DFT results

second activated complex formed as HF splits the indium–oxygen bond of In(OH)2(H2O)-OIn(OH)2(H2O) (a cluster mimicking In2O3) in aqueous solution, 3 further explicit waters, etchant at 1 mol/L, a path on which the metal first binds the new group; at this point: In-O breaks | ωB97M-V/SMD//B3LYP-D4 | Wiberg bond index (WBI) for the In-O bond to the departing group: 0.07
bare Ru(0001) slab, N atom (bonded to 2 C and Si; one of 2 alike) of intact adsorbed SiH2(NEt2)2, surface concentration Γ = 0.63 nm⁻² | r2SCAN ΔSCF on r2SCAN+rVV10 geometries (remark: its lab check passed, but had no case like this; at best metastable, as a reacted form is lower) | BE(N 1s) relative to the Fermi edge with single-line experimental calibration: 398.34 eV
single Co adatom on 1 ML pseudomorphic Ru/Mo(110) | transition-state theory on r2SCAN+rVV10 (remark: not checked against measurements; the adatom is partly embedded, or the surface buckles under it; probably depends on the cell's size; the added element's arrangement is assumed; the prefactor is assumed, and may be tenfold off) | jump rate per path along the easiest diffusion direction at 25 °C: 7100 s⁻¹ | jump rate per path along the easiest diffusion direction at 100 °C: 560000 s⁻¹ | jump rate per path along the easiest diffusion direction at 250 °C: 8.7e+07 s⁻¹ | jump rate per path along the easiest diffusion direction at 400 °C: 1.5e+09 s⁻¹
amorphous Al2O3 film on amorphous InGaZnO4, Zn atom (bonded to 4 O at 1.98 to 2.17 Å and 1 F at 2.19 Å; bonded to the added F; 7.0 Å into the amorphous InGaZnO4 from the other interface) at an O vacancy with added F (charge +1; 6.3 Å into the amorphous InGaZnO4 from the interface) in a stack | PBEsol ΔSCF on HSE06 geometries (remark: atoms' shifts narrowly missed their lab check; one small model of the interface) | Zn 2p core-level shift relative to the same atom in the defect-free structure: 0.46 eV | initial-state component of the Zn 2p CLS vs. the same atom in the defect-free cell: 0.43 eV | final-state contribution to the Zn 2p core-level shift relative to the same atom without the defect: 0.03 eV
shorted metal-ferroelectric-metal structure of Pca2_1 Hf0.5Zr0.5O2(001) with Mo(110) as top and bottom electrodes, bcc Mo strained to fit an ordered-alloy film of 8 cation layers, sharp interfaces, single domain, P defined relative to cubic fluorite, additional O incorporated at the top-electrode interface (1/2 per outermost cation) | RPBE on r2SCAN+rVV10 geometries (remark: not checked against measurements; such voltages were far off in lab checks, mostly with the wrong sign) | built-in voltage V_bi (top minus bottom electron barrier, D = 0): -0.06 V
(2×1)-reconstructed bare diamond(100) surface with unbuckled dimers, reacted acetic acid (split into C2H3O2 (on C) and H (on C)), surface concentration Γ = 0.99 nm⁻² | r2SCAN on r2SCAN+rVV10 geometries (remark: other products may be lower) | change in the vacuum energy level from the adsorbate-free to the adsorbate-covered surface: -0.32 eV
HZO (No. 7), Si_Hf defect, total magnetic moment 1 μB for q = -1 and 0 μB for q = -2 | HISS + one-dimensional multiphonon theory with HSE06 coupling (remark: such values missed their lab check badly, and real capture can be far faster) | σ_n (direct multiphonon, 300 K, q = -1): 1.9e-17 cm²
amorphous 2:1:3 indium-gallium-zinc oxide, O atom (bonded to 2 Ga and 1 Zn at 1.81 to 1.99 Å), pristine structure from quench run 3 | LAK on r2SCAN geometries (remark: such values missed their lab check; a learned potential made the glass) | NQCC C_Q for ¹⁷O: 4.62 MHz
Si2H6* → SiH3SiH2* + H* on Cl-precovered Co/Si-terminated CoSi(100) (8.5 Cl/nm²), 1.17 nm² surface supercell | RPBE//rev-vdW-DF2 (remark: the layer rearranges into a higher form than its reference, and a lower one may exist) | E_TS relative to the gas-phase reactant: 2.38 eV
the gas-phase ligand exchange WH2Cp2 + TiCl4 → WHCp2Cl + TiHCl3 | ωB97X-D3(BJ) | interatomic distance R(W-Cl) of the newly created bond in the first product: 2.45 Å | Mayer bond order of the new W-Cl bond in the first product: 0.83 | q_W (Hirshfeld, product 1): 0.27 e | length of the newly formed Ti–H bond in the second product: 1.65 Å | BO_Mayer(Ti–H) of the new bond in product 2: 0.97 | Hirshfeld (stockholder) charge on the second product's Ti atom: 0.44 e
amorphous In-Zn oxide (In:Zn = 2:1), O atom (bonded to 4 In; to 3 In without the defect; 2.64 Å from the defect) at an O vacancy (charge +2; the missing O was bonded to 3 In; nearest metals In at 2.3 Å, In at 2.3 Å, In at 2.4 Å, Zn at 3.1 Å and In at 3.6 Å) | DFT (r2SCAN) (remark: not checked against measurements; a learned potential made the glass; without the cell's charged background, about 0.2 eV higher per unit of positive charge; with the core hole its sign may differ) | initial-state chemical shift of the O 1s binding energy from its mean in the defect-free film: 0.66 eV | initial-state O 1s core-level shift (CLS) from the same atom's binding energy in the pristine structure: 0.55 eV
silanol-terminated SiO2(101) in the α-cristobalite structure, α_OH = 4.9 OH/nm² (single silanols only), reaction O-H* + VCl4 → O-VCl3* + HCl (first ligand exchange), surface cell area 1.63 nm² | transition-state theory on HSE06-D3(BJ)//r2SCAN+rVV10 (remark: r2SCAN+rVV10 missed its lab check on barriers) | log10 of the rate constant in s⁻¹ from the adsorbed state at 300 °C: 7.8 | log10 of the rate constant in s⁻¹ from the adsorbed state at 400 °C: 8.5
SiH3N(CH3)2 on Si-terminated CoSi2(111) pre-covered with 4.0 Cp nm⁻², 1.49 nm² surface supercell | rev-vdW-DF2 (remark: an adsorbed state may be short-lived; the layer has a lower arrangement that the search missed) | C–N bond length in the adsorbate: 1.46 Å | N–Si bond length in the adsorbate: 1.74 Å | d_max(Si-H) within the adsorbate: 1.50 Å
silicon carbide (No. 216), Sn_Si substitutional defect at a 90° Shockley partial with Si core, Burgers vector 1/6⟨112⟩, line along ⟨110⟩, glide plane (111), core structure: glide set, with the double-period reconstruction, one defect per 12.3 Å of line | DFT (r2SCAN) | distance between Sn and its closest neighboring atom at the core, charge 0: 2.12 Å | Löwdin atomic charge of Sn at the dislocation core (defect charge state 0): 1.08 e | distance of the lowest-energy site from the dislocation core centre, charge state 0: 1.9 Å | percentage excess in Voronoi volume, in the pristine core, at its preferred site in charge state 0: 9.2 %
amorphous In-Ga-Zn oxide (In:Ga:Zn = 2:3:1), O atom (neighbours Zn at 1.98 Å (which has 5 O), In at 2.14 Å (6 O), In at 2.22 Å (4 O), In at 2.35 Å (6 O); 3.53 Å from the defect) at an O vacancy (charge 0; the missing O was bonded to 1 In, 1 Ga and 1 Zn; nearest metals In at 1.8 Å, Ga at 2.0 Å, Zn at 2.2 Å, In at 3.3 Å and In at 3.5 Å) | DFT (r2SCAN) (remark: not checked against measurements; a learned potential made the glass; includes a lasting rearrangement of the glass; with the core hole its sign may differ) | initial-state chemical shift of the O 1s binding energy from its mean in the defect-free film: -0.01 eV | initial-state O 1s core-level shift (CLS) from the same atom's binding energy in the pristine structure: -0.50 eV
rutile TiO2 with 2 Sc for Ti and 1 O vacancy in 24 formula units, lowest arrangement found, stress-free, space group P1, the ideal rutile cell's axes a ≤ b | DFT (LDA) (remark: not checked against measurements; undoped rutile TiO2 comes out much too soft; includes local shifts around the defects) | average polar displacement of Ti along a: 0.001 Å | average polar displacement of Ti along b: 0.007 Å | site-averaged Ti polar displacement δ_c: 0.002 Å
amorphous Ga-Zn-O with Ga:Zn = 2:1, O atom (bonded to 3 Ga; 3.58 Å from the defect) at interstitial H (charge +1; as a hydroxyl; nearest metals Ga at 2.4 Å, Zn at 2.5 Å, Zn at 2.6 Å, Ga at 2.8 Å and Ga at 3.1 Å) | DFT (r2SCAN) (remark: not checked against measurements; a learned potential made the glass; without the cell's charged background, about 0.2 eV higher per unit of positive charge; with the core hole its sign may differ) | initial-state chemical shift of the O 1s binding energy from its mean in the defect-free film: 0.37 eV | initial-state O 1s core-level shift (CLS) from the same atom's binding energy in the pristine structure: 0.26 eV
aluminum nitride, Vac_N–Si_Al complex, spin state with total moment 1 μB for defect charge -1 and 0 μB for defect charge -2, metastable form of the defect at charge -2 | DFT (r2SCAN) (remark: one charge is never the lowest (negative U)) | total mass-weighted distortion ΔQ (-1/-2): 1.26 amu^½ Å | largest atomic displacement between the -1 and -2 charge states: 0.11 Å
aqueous oxidation of the Si-Si bond of SiH(OSiH3)2-SiH3 (a cluster model of silicon's native oxide) by ClO⁻, 3 additional explicit water molecules, 1 M etchant, stepwise oxidation | PBE0-D3(BJ)/SMD//B3LYP-D4 (remark: this method missed its lab check; the change with temperature is unreliable; only the oxidant's O transfer was searched, and its Cl transfer may be much faster) | lg(k/s⁻¹) per bond from Eyring theory at 80 °C and c(etchant) = 1 mol/L: 5.2
bare anatase TiO2(101), reacted SiF4 (split into F3Si (on O and Ti) and F (on Ti)), coverage 0.86 per nm² | r2SCAN on r2SCAN+rVV10 geometries (remark: other products may be lower) | change in the vacuum energy level from the adsorbate-free to the adsorbate-covered surface: 0.48 eV
non-crystalline InGaZnO4 carrying 6.9 OH per nm² of surface, surface O atom (bonded to Ga, and to Mo of the adsorbate; 0.6 Å below the adsorbate-free surface's top heavy atom) beside the adsorbed product of the step O-MoF5* + H2O → O-MoF4(OH)* + HF (earlier: MoF6 binds at O-H and loses F as HF), surface concentration Γ = 0.86 nm⁻² | r2SCAN ΔSCF on r2SCAN+rVV10 geometries (remark: its lab check passed, but had no case like this; one small patch, and a learned potential made the glass; the surface is metastable, as it has a lower form; the product may have lower forms) | initial-state part of BE(O 1s) − BE(substrate O 1s): 1.92 eV
Cd-substituted BP (F-43m, B-site dopant fraction 6.25%, dopant concentration 2.7×10²¹ cm⁻³), neutral dopants arranged periodically, fixed undoped r2SCAN cell, without spin-orbit interaction | LAK on r2SCAN geometries (remark: not checked against measurements; its carriers are neither clearly free nor bound; the valence band edge is ill-defined) | change in energy with doping of the lowest level arising from valence band edge splitting: -1.074 eV | spectral weight of the lowest sublevel of the split valence band edge: 35 % | doping shift ΔE_v of the second-lowest-energy component of the split VB edge: 0.781 eV | spectral weight of the second-lowest VBM-derived level: 57 %
hydroxylated wurtzite ZnO(0001), with 5.6 bridging OH per nm², surface Zn atom (bonded to 3 O, and to S of the adsorbate; 1.3 Å below the adsorbate-free surface's top heavy atom) beside intact adsorbed EtSH, coverage 0.92 per nm² | r2SCAN ΔSCF on r2SCAN+rVV10 geometries (remark: its lab check passed, but had no case like this; the slab has an unscreened polarization field; the slab's own field lowers the top's lines by roughly 0.2 eV against the substrate's; its calibration, in a metal, may not carry over; at best metastable, as a reacted form is lower; a bond of the surface opens) | Zn 2p3/2 binding energy (referenced to the vacuum level of the adsorbate-free surface, calibrated to one measured line): 1024.49 eV
amorphous In-Zn-O with In:Zn = 1:5, Zn atom (bonded to 4 O; 2.41 Å from the defect) at interstitial H (charge -1; as a hydroxyl; nearest metals Zn at 2.4 Å, Zn at 2.6 Å, Zn at 2.7 Å, Zn at 2.9 Å and Zn at 3.0 Å) | DFT (r2SCAN) (remark: such values missed their lab check; a learned potential made the glass; it may ionize in a larger cell; metals trap two of the electrons, and in HSE06 such forms are almost never as stable as charge +1) | ⁶⁷Zn C_Q: 16.5 MHz | asymmetry η_Q of the quadrupole coupling tensor: 0.80